r²SCAN predicts that interstitial hydrogen in amorphous indium hafnium zinc oxide (In:Hf:Zn = 3:1:2) (O–(3 In, 1 Zn) sites, mean value) (remark: a learned potential made the glass; not checked against measurements) has an E − ⟨E⟩ over O sites at q = +1 of -0.04 eV.